First-principles data

AuSn in P21/m / r²SCAN (remark: without LO-TO splitting) / top zone-centre optical mode: 138 cm^-1
CsGdSiS4 in P212121 / r2SCAN+rVV10 (remark: without LO-TO splitting) / top zone-centre optical mode: 569 cm^-1